Computed values

Compound & Symmetry & Case & Theory & Remark & Result & measured \\
\hline
TiSiC2 & P3m1 & (11-20) surface, 9.7 Å film & DFT (PBEsol) & - & CBM depth below vacuum 3.37 eV & - \\
intermetallic Ru$_4$FeGa$_5$ & P4/mmm & - & r2SCAN meta-GGA & - & DOS within ~0.2 eV of E$_F$ 0.727 states/eV per atom; spin polarization near the Fermi level -21.70 %; maximum atom-resolved spin moment 2.219 Bohr magnetons & - \\
BeO (beryllium oxide) & P6$_3$/m & neutral helium in an interstitial position (He$_{i}$), beryllium-rich, 36 atoms/cell & PET-OMat-S (machine-learned potential) & - & defect formation enthalpy ΔH$_f$ 0.26 eV & - \\
Ca3Ag2F8 & P2/m & (001) surface, 9.6 Å film & HSE06 hybrid DFT & - & surface energy γ 0.25 J/m^2 & - \\
ZrNi5Al4 & P4/mmm & (110) surface, 8.2 Å film & HSE06 hybrid DFT & - & calculated VBM–CBM gap 0.00 eV & - \\
(110)-oriented Heusler Rh$_2$NiSn surface & - & d$_{slab}$ = 6.5 Å & r2SCAN meta-GGA & doubtful: it includes the strain energy of another functional's geometry & surface energy γ 1.48 J/m^2 & - \\
BaAgBiS3 & P21/m & (100) surface, 8.2 Å film & rev-vdW-DF2 & - & CBM depth below vacuum 4.82 eV & - \\
AlB2-type molybdenum diboride & - & palladium-for-molybdenum substitution (PdMo), with 6.25% palladium & DFT (PBEsol) & - & DOS within ~0.4 eV of E$_F$ 0.448 states/eV per atom & - \\
sodium neptunium oxide Na$_4$NpO$_5$ & I4/m & neutral antisite neptunium on the sodium sublattice (NpNa), 30-atom host supercell & MS-PBEl & - & net magnetic moment of the simulation cell (spin only) 9 Bohr magnetons; maximum atom-resolved spin moment 2.809 Bohr magnetons & - \\
Sr5Ag3 & Fmmm & La substituting for Sr (4-fold site), 1 in 20 & DFT (PBEsol) & - & energy of substitution 0.38 eV & - \\
TiCo7Al8 & Cmmm & middle pair & r2SCAN meta-GGA & doubtful & minimum distance between the two titanium atoms 4.015 Å & - \\
MnAl (manganese aluminum) & P4/mmm & - & MGGAC & - & DOS within ~0.4 eV of E$_F$ 0.531 states/eV per atom; spin polarization near the Fermi level -43.45 %; maximum atom-resolved spin moment 2.784 Bohr magnetons & MnAl (τ, P4/mmm): ordered moment 1.94 μB (for Mn) \\